{"compound": "cleavage of the Al–O bond by HF in water for the Al(OH)F(H₂O)-OAl(OH)₂(H₂O) cluster model of Al₂O₃", "system": "with 3 extra explicit water molecules and 1 M etchant, route where the new group first attaches to the metal", "method": "LC-ωPBE-D3(BJ)/SMD//B3LYP-D4", "remark": "this method missed its lab check; the change with temperature is unreliable; the metal has fewer neighbors than in many solids, so may react far more easily than its film; the metal may hold too few waters; ωB97M-V's barriers on metals are below measured ones; forms with a further bridge, which can be much lower, were left out", "log10 of the Eyring rate per bond in s⁻¹ (80 °C, 1 mol/L of etchant)": 5.1}
{"compound": "Ga–Sb bond oxidation in Ga(OH)₂(H₂O)-SbH₂ (GaSb cluster model) by aqueous H₂O₂", "system": "multistep oxidation in 1 M etchant with 3 extra explicit solvent waters", "method": "LC-ωPBE-D3(BJ)/SMD//B3LYP-D4", "remark": "this method missed its lab check; the change with temperature is unreliable; B3LYP-D4 and ωB97M-V disagree, so the saddle may be misplaced; the metal has fewer neighbors than in many solids, so may react far more easily than its film; the metal may hold too few waters; ωB97M-V's barriers on metals are below measured ones", "log10 of the Eyring rate per bond in s⁻¹ (80 °C, 1 mol/L of etchant)": -7.9}
{"compound": "aqueous cleavage of the Si-C bond of SiF3-CH2SiH3 (a cluster model of SiC or SiCO) by F⁻ with NH4⁺", "system": "3 more waters included explicitly, 1 mol dm⁻³ etchant with its components already associated, proceeds associatively", "method": "ωB97M-V/C-PCM//B3LYP-D4", "remark": "this method missed its lab check; the change with temperature is unreliable", "log10 of the Eyring rate per bond in s⁻¹ (80 °C, 1 mol/L of preassociated etchant)": -5.9}
{"compound": "aqueous oxidation of the Si-H bond of Si-H at a corner of a ten-atom cage cut from silicon and capped with H, as on a (111) face (a cluster model of silicon) by ClO⁻", "system": "multistep oxidation in 1 M etchant with 3 extra explicit solvent waters", "method": "ωB97M-V/C-PCM//B3LYP-D4", "remark": "this method missed its lab check; the change with temperature is unreliable; only the oxidant's O transfer was searched, and its Cl transfer may be much faster", "log10 of the Eyring rate per bond in s⁻¹ (80 °C, 1 mol/L of etchant)": -2.5}
{"compound": "the aqueous cleavage of the Hf-O bond of Hf(OH)3-OZr(OH)3 (a cluster model of doped or mixed HfO2) by HF", "system": "3 further explicit waters, etchant at 1 mol/L, a path on which the metal first binds the new group", "method": "PBE0-D3(BJ)/SMD//B3LYP-D4", "remark": "this method missed its lab check; the change with temperature is unreliable; the metal has fewer neighbors than in many solids, so may react far more easily than its film; the metal may hold too few waters; ωB97M-V's barriers on metals are below measured ones; forms with a further bridge, which can be much lower, were left out", "log10 of the Eyring rate per bond in s⁻¹ (80 °C, 1 mol/L of etchant)": 6.1}
{"compound": "aqueous cleavage of the Si-C bond of the corner unit SiH-CH₂ of the Si₄(CH₂)₆ cage, H-terminated at its other corners (cluster model of SiC), by HF₂⁻", "system": "3 additional explicit water molecules, 1 M etchant, direct pathway without adduct formation", "method": "r²SCAN-D4/SMD//B3LYP-D4", "remark": "this method missed its lab check; the change with temperature is unreliable", "log10 of the Eyring rate per bond in s⁻¹ (80 °C, 1 mol/L of etchant)": -11.6}
{"compound": "silicon nitride wet-etch step in which water, aided by H₃PO₄, cleaves the Si–N bond of SiF₂-NH in the ring cluster model SiF₂NH(SiH₂NH) in aqueous solution", "system": "extra explicit waters: 3, etchant: 1 M, mechanism: associative", "method": "r²SCAN-D4/SMD//B3LYP-D4", "remark": "this method missed its lab check; the change with temperature is unreliable; another path, with a much lower barrier, may be taken instead; ωB97M-V's Si-N barriers are far below those from measured etch rates", "log10 of the Eyring rate per bond in s⁻¹ (80 °C, 1 mol/L of etchant)": 5.9, "log10 of the Eyring rate per bond in s⁻¹ (160 °C, 1 mol/L of etchant)": 6.9}
{"compound": "Si–Si bond cleavage by water in the Si cluster model SiH₂(SiH₃)-SiH₃ in the aqueous phase", "system": "etchant at 1 mol/L, no additional explicit waters, direct adduct-free path", "method": "DLPNO-CCSD(T)/CBS//B3LYP-D4 plus ωB97M-V/SMD solvation", "remark": "this method missed its lab check; the change with temperature is unreliable", "log10 of the Eyring rate per bond in s⁻¹ (80 °C, in pure water)": -15.9, "log10 of the Eyring rate per bond in s⁻¹ (160 °C, in pure water)": -11.3}
{"compound": "the aqueous oxidation of the Si-Si bond of SiH2(OH)-SiH3 (a cluster model of silicon) by H2O2 with HCl", "system": "3 further explicit waters, etchant at 1 mol/L, its parts already together, multistep oxidation", "method": "r²SCAN-D4/SMD//B3LYP-D4", "remark": "this method missed its lab check; the change with temperature is unreliable", "log10 of the Eyring rate per bond in s⁻¹ (80 °C, 1 mol/L of preassociated etchant)": 4.1}
{"compound": "the aqueous cleavage of the Ge-O bond of Ge(OH)3-OSiH3 (a cluster model of SiGe's oxide) by water", "system": "4 further explicit waters, in pure water, associative path", "method": "LC-ωPBE-D3(BJ)/SMD//B3LYP-D4", "remark": "this method missed its lab check; the change with temperature is unreliable", "log10 of the Eyring rate per bond in s⁻¹ (80 °C, in pure water)": 2.6, "log10 of the Eyring rate per bond in s⁻¹ (160 °C, in pure water)": 2.3}
{"compound": "cleavage of the Al–As bond by HBr in water for the AlCl₂(H₂O)-AsH₂ cluster model of AlAs", "system": "direct mechanism with no adduct intermediate, 3 additional explicit waters, preformed etchant complex at 1 mol/L", "method": "PBE0-D3(BJ)/SMD//B3LYP-D4", "remark": "this method missed its lab check; the change with temperature is unreliable; another path, with a much lower barrier, may be taken instead; the metal has fewer neighbors than in many solids, so may react far more easily than its film; the metal may hold too few waters; ωB97M-V's barriers on metals are below measured ones", "log10 of the Eyring rate per bond in s⁻¹ (80 °C, 1 mol/L of preassociated etchant)": 6.4}
{"compound": "H₂O₂/HCl oxidation of the Ge-H bond in the germanium cluster model Ge(GeH₃)₃-H, in water", "system": "one-step oxidation mechanism, with 3 additional explicit waters, etchant as a preformed complex at 1 M", "method": "PBE0-D3(BJ)/SMD//B3LYP-D4", "remark": "this method missed its lab check; the change with temperature is unreliable; ωB97M-V's barriers for Ge and SiGe are far above those from measured etch rates", "log10 of the Eyring rate per bond in s⁻¹ (80 °C, 1 mol/L of preassociated etchant)": -3.7}
{"compound": "Ge(GeH₃)(SiH₃)(OH)-SiH₃ + CH3C(O)OOH reaction in water (Ge-Si bond oxidation, cluster model of SiGe)", "system": "multistep oxidation in 1 M etchant with 3 extra explicit solvent waters", "method": "r²SCAN-D4/SMD//B3LYP-D4", "remark": "this method missed its lab check; the change with temperature is unreliable; the vibrations don't confirm a saddle; ωB97M-V's barriers for Ge and SiGe are far above those from measured etch rates", "log10 of the Eyring rate per bond in s⁻¹ (80 °C, 1 mol/L of etchant)": 0.9}
{"compound": "aqueous oxidation of the Si-B bond of SiH2(OH)-BH3⁻ (a cluster model of boron-doped silicon) by H2O2 with HCl", "system": "one-step oxidation mechanism, with 3 additional explicit waters, etchant as a preformed complex at 1 M", "method": "ωB97M-V/C-PCM//B3LYP-D4", "remark": "this method missed its lab check; the change with temperature is unreliable; another of the molecules may react from a side branch more easily; a lower path may exist", "log10 of the Eyring rate per bond in s⁻¹ (80 °C, 1 mol/L of preassociated etchant)": -5.9}
{"compound": "Si–Si bond oxidation by H₂O₂ in the presence of HCl in water (SiH(SiH₃)(OH)-SiH₃ cluster model of Si)", "system": "extra explicit H2O: 3, etchant: 1 M and preassociated, oxidation: multistep", "method": "ωB97M-V/C-PCM//B3LYP-D4", "remark": "this method missed its lab check; the change with temperature is unreliable", "log10 of the Eyring rate per bond in s⁻¹ (80 °C, 1 mol/L of preassociated etchant)": -2.7}
{"compound": "Si–Si bond-breaking reaction of F⁻ with SiF₃-Si(SiH₃)(GeH₃)₂, a cluster model for SiGe, in water", "system": "extra explicit waters: 3, etchant: 1 M, mechanism: associative", "method": "r²SCAN-D4/SMD//B3LYP-D4", "remark": "this method missed its lab check; the change with temperature is unreliable", "log10 of the Eyring rate per bond in s⁻¹ (80 °C, 1 mol/L of etchant)": 6.6}
{"compound": "SiF₃-Ge(GeH₃)₃ + CH3C(O)OOH reaction in water (Si-Ge bond oxidation, cluster model of SiGe)", "system": "multistep oxidation in 1 M etchant with 3 extra explicit solvent waters", "method": "ωB97M-V/C-PCM//B3LYP-D4", "remark": "this method missed its lab check; the change with temperature is unreliable; ωB97M-V's barriers for Ge and SiGe are far above those from measured etch rates", "log10 of the Eyring rate per bond in s⁻¹ (80 °C, 1 mol/L of etchant)": 0.6}
{"compound": "the aqueous oxidation of the Si-Sb bond of SiF3-SbH2 (a cluster model of antimony-doped silicon) by HO2⁻", "system": "3 further explicit waters, etchant at 1 mol/L, multistep oxidation", "method": "r²SCAN-D4/SMD//B3LYP-D4", "remark": "this method missed its lab check; the change with temperature is unreliable", "log10 of the Eyring rate per bond in s⁻¹ (80 °C, 1 mol/L of etchant)": 8.9}
{"compound": "the aqueous cleavage of the Ti-O bond of Ti(OH)3-OTi(OH)3 (a cluster model of TiO2) by water", "system": "6 further explicit waters, in pure water, hydrolysis", "method": "LC-ωPBE-D3(BJ)/SMD//B3LYP-D4", "remark": "this method missed its lab check; the change with temperature is unreliable; the metal has fewer neighbors than in many solids, so may react far more easily than its film; the metal may hold too few waters; ωB97M-V's barriers on metals are below measured ones; forms with a further bridge, which can be much lower, were left out", "log10 of the Eyring rate per bond in s⁻¹ (80 °C, in pure water)": 7.4, "log10 of the Eyring rate per bond in s⁻¹ (160 °C, in pure water)": 6.2}
{"compound": "aqueous Si-Si bond cleavage of SiH₂-Si by F⁻ plus NH₄⁺, ten-atom silicon cage capped with H, edge site, as on the (100) face (cluster model)", "system": "3 more waters included explicitly, 1 mol dm⁻³ etchant with its components already associated, proceeds associatively", "method": "ωB97M-V/C-PCM//B3LYP-D4", "remark": "this method missed its lab check; the change with temperature is unreliable", "log10 of the Eyring rate per bond in s⁻¹ (80 °C, 1 mol/L of preassociated etchant)": -2.9}
{"compound": "Si-N bond breaking by acid hydrolysis (H₃O⁺ in water, Si3N4 cluster model SiF₃-N(SiH₃)₂)", "system": "extra explicit waters: 2, etchant: 1 M, mechanism: associative", "method": "ωB97M-V/C-PCM//B3LYP-D4", "remark": "this method missed its lab check; the change with temperature is unreliable; ωB97M-V's Si-N barriers are far below those from measured etch rates", "log10 of the Eyring rate per bond in s⁻¹ (80 °C, 1 mol/L of etchant)": -1.0, "log10 of the Eyring rate per bond in s⁻¹ (160 °C, 1 mol/L of etchant)": -0.3}
{"compound": "the aqueous cleavage of the Zn-O bond of Zn(OH)(H2O)2-OIn(OH)2(H2O) (a cluster model of an oxide of In, Ga, Zn or Sn, such as IGZO or ITO) by HF with H3O⁺", "system": "3 further explicit waters, etchant at 1 mol/L, its parts already together, a path on which the metal first binds the new group", "method": "ωB97M-V/SMD//B3LYP-D4", "remark": "this method missed its lab check; the change with temperature is unreliable; the metal has fewer neighbors than in many solids, so may react far more easily than its film; the metal may hold too few waters; ωB97M-V's barriers on metals are below measured ones; forms with a further bridge, which can be much lower, were left out", "log10 of the Eyring rate per bond in s⁻¹ (80 °C, 1 mol/L of preassociated etchant)": 7.5}
{"compound": "HF₂⁻-induced splitting of the Si–Si linkage in Si(SiH₃)₃-SiH₃ (a molecular model of silicon) in water with NH₄⁺ present", "system": "direct mechanism with no adduct intermediate, 3 additional explicit waters, preformed etchant complex at 1 mol/L", "method": "LC-ωPBE-D3(BJ)/SMD//B3LYP-D4", "remark": "this method missed its lab check; the change with temperature is unreliable", "log10 of the Eyring rate per bond in s⁻¹ (80 °C, 1 mol/L of preassociated etchant)": -11.2}
{"compound": "Si–O bond cleavage in Si(OSiH₃)(OH)₂-OH (a cluster model of SiO₂) by H₂PO₄⁻ in aqueous solution", "system": "extra explicit waters: 3, etchant: 1 M, mechanism: associative", "method": "r²SCAN-D4/SMD//B3LYP-D4", "remark": "this method missed its lab check; the change with temperature is unreliable", "log10 of the Eyring rate per bond in s⁻¹ (80 °C, 1 mol/L of etchant)": 4.6, "log10 of the Eyring rate per bond in s⁻¹ (160 °C, 1 mol/L of etchant)": 4.3}